Formula & Case & Functional & Remark & Thermochemical threshold energy at 0 K [eV] \\
\hline
gas-phase dissociative ionization e⁻ + PMe2(NHMe) → PMe2⁺ + NHMe + 2 e⁻ & - & CCSD(T)//ωB97X-D3(BJ) & not checked against measurements & 11.16 \\
gas-phase dissociative electron attachment e⁻ + Mo(OMe)4 → Mo(OMe)3 + OCH3⁻ & - & r2SCAN-D4//ωB97X-D3(BJ) & not checked against measurements; a ground state's spin is unsure & 1.73 \\
gas-phase dissociative electron attachment e⁻ + GeCl2(NCMe) → GeCl2⁻ + MeCN & NCMe: acetonitrile & r2SCAN-D4//ωB97X-D3(BJ) & not checked against measurements & -1.03 \\
H⁻ + GeH(NH$_2$)$_2$⁺ ion-pair channel of gas-phase GeH$_2$(NH$_2$)$_2$ under electron impact & - & ωB97M-V//ωB97X-D3(BJ) & not checked against measurements & 8.90 \\
the gas-phase dissociative electron attachment e⁻ + P(CF3)2 → P(CF3) + CF3⁻ & - & B2GP-PLYP-D3(BJ)//ωB97X-D3(BJ) & not checked against measurements & 1.01 \\
gas-phase ion-pair production with cation rearrangement (e⁻ + Ge(O)H$_2$ → Ge(O)H⁺ + H⁻ + e⁻) & - & CCSD(T)//ωB97X-D3(BJ) & not checked against measurements & 7.95 \\
gas-phase dissociative electron attachment e⁻ + GeH2(tBu) → GeH(tBu)⁻ + H & - & ωB97M-V//ωB97X-D3(BJ) & not checked against measurements & 1.45 \\
gas-phase ion-pair formation e⁻ + SbMe2(NCO) → SbMe2⁺ + NCO⁻ + e⁻ & - & ωB97M-V//ωB97X-D3(BJ) & not checked against measurements & 7.48 \\
gas-phase electron-impact dissociative ionization IrH + e⁻ → H⁺ + Ir + 2e⁻ & - & ωB97M-V//ωB97X-D3(BJ) & not checked against measurements; includes a large, rough spin-orbit shift & 16.48 \\
gas-phase ion-pair formation e⁻ + GePhCl3 → GePhCl2⁺ + Cl⁻ + e⁻ & - & B2GP-PLYP-D3(BJ)//ωB97X-D3(BJ) & not checked against measurements & 7.60 \\
Cl⁻ + IrO$_2$Cl⁺ ion-pair channel of gas-phase IrO$_2$Cl$_2$ under electron impact & - & B2GP-PLYP-D3(BJ)//ωB97X-D3(BJ) & not checked against measurements; spin-contaminated & 8.23 \\
the gas-phase dissociative ionization e⁻ + SiMe(OH)2 → Si(OH)2 + CH3⁺ + 2 e⁻ & - & B2GP-PLYP-D3(BJ)//ωB97X-D3(BJ) & not checked against measurements & 11.48 \\
the gas-phase dissociative ionization e⁻ + PMe2Ph → PMePh⁺ + CH3 + 2 e⁻ & - & r2SCAN-D4//ωB97X-D3(BJ) & not checked against measurements & 9.92 \\
the gas-phase dissociative ionization e⁻ + CHCl2Br → CCl2Br + H⁺ + 2 e⁻ & - & B2GP-PLYP-D3(BJ)//ωB97X-D3(BJ) & this method's mean absolute error is over its lab check's limit & 17.44 \\
gas-phase dissociative electron attachment e⁻ + GeMe3(dmae) → GeMe3 + dmae⁻ & dmae: 2-dimethylaminoethoxo & r2SCAN-D4//ωB97X-D3(BJ) & not checked against measurements & 2.05 \\
gas-phase dissociative electron attachment e⁻ + Sb(OMe)3 → Sb(OMe)2 + OCH3⁻ & - & r2SCAN-D4//ωB97X-D3(BJ) & not checked against measurements & 1.64 \\
the gas-phase dissociative electron attachment e⁻ + AlH(OH2) → Al(OH2)⁻ (rearranged) + H & - & CCSD(T)//ωB97X-D3(BJ) & not checked against measurements; a structure keeps a stray imaginary mode & 0.27 \\
gas-phase dissociative electron attachment e⁻ + c-C3F6 → C3F5 (SMILES F[C]1C(F)(F)C1(F)F) + F⁻ & parent molecule: hexafluorocyclopropane & CCSD(T)//ωB97X-D3(BJ) & not checked against measurements & 1.65 \\
the gas-phase ion-pair formation e⁻ + SeCl(NHMe) → SeCl⁻ + NHMe⁺ (rearranged) + e⁻ & - & r2SCAN-D4//ωB97X-D3(BJ) & not checked against measurements & 6.22 \\
O⁻ + ZrBr⁺ ion-pair channel of gas-phase ZrOBr under electron impact & - & B2GP-PLYP-D3(BJ)//ωB97X-D3(BJ) & not checked against measurements & 13.10 \\
gas-phase dissociative ionization e⁻ + BHEt → BEt⁺ (rearranged) + H + 2 e⁻ & - & CCSD(T)//ωB97X-D3(BJ) & not checked against measurements & 11.73 \\
gas-phase ion-pair formation e⁻ + SiH3(dmae) → SiH2(dmae)⁺ + H⁻ + e⁻ & dmae: 2-dimethylaminoethoxo & r2SCAN-D4//ωB97X-D3(BJ) & not checked against measurements & 7.53 \\
Cl⁻ + CH$_3$⁺ ion-pair channel of gas-phase CH$_3$Cl under electron impact & - & ωB97M-V//ωB97X-D3(BJ) & not checked against measurements & 9.73 \\
H⁻ + Rh(CO)$_2$⁺ ion-pair channel of gas-phase RhH(CO)$_2$ under electron impact & - & CCSD(T)//ωB97X-D3(BJ) & not checked against measurements; a ground state's spin is unsure & 10.05 \\
O⁻ + Sn(OH)$_2$⁺ ion-pair channel of gas-phase SnO(OH)$_2$ under electron impact & - & PBE0-D3(BJ)//ωB97X-D3(BJ) & not checked against measurements & 10.27 \\
gas-phase dissociative electron attachment e⁻ + ZrCpH → ZrCp + H⁻ & - & ωB97M-V//ωB97X-D3(BJ) & not checked against measurements; a ground state's spin is unsure & 2.49 \\
gas-phase DEA reaction GeH$_2$I$_2$ + e⁻ → GeHI$_2$ + H⁻ & - & CCSD(T)//ωB97X-D3(BJ) & not checked against measurements & 2.55 \\
gas-phase dissociative electron attachment e⁻ + TiF3(NMe2) → TiF3⁻ + NMe2 & - & PBE0-D3(BJ)//ωB97X-D3(BJ) & not checked against measurements & 2.19 \\
gas-phase DEA pathway from NbCl$_4$(NCO) to the fragment anion NCO⁻ and its neutral counterpart NbCl$_4$ & - & B2GP-PLYP-D3(BJ)//ωB97X-D3(BJ) & not checked against measurements & -0.15 \\
gas-phase dissociative electron attachment e⁻ + GeMe3(NEt2) → GeMe2(NEt2) + CH3⁻ & - & PBE0-D3(BJ)//ωB97X-D3(BJ) & not checked against measurements & 3.23 \\
gas-phase dissociative electron attachment e⁻ + Ru(allyl)(CO)2 → Ru(CO)2⁻ + allyl & - & ωB97M-V//ωB97X-D3(BJ) & not checked against measurements & 2.05 \\
the gas-phase dissociative ionization e⁻ + C2F3I → CFI + CF2⁺ + 2 e⁻ & parent molecule: trifluoroiodoethylene & CCSD(T)//ωB97X-D3(BJ) & - & 15.06 \\